Calculated properties

r2SCAN ΔSCF gives the S(As)-Sn(Ga) associate in GaAs (charge 0, atom: As with 3 Ga at 2.42 to 2.44 Å and 1 Sn at 2.68 Å, 2.7 Å from the defect) (remark: such values missed their lab check; one k-point can split like atoms by about 0.3 eV) a binding-energy shift of the As 3d photoemission peak from its position in the defect-free material of -0.22 eV, an initial-state contribution to the As 3d core-level shift relative to the perfect crystal of -0.16 eV and a ΔEB(As 3d) due to final-state effects (vs. the pristine host) of -0.06 eV.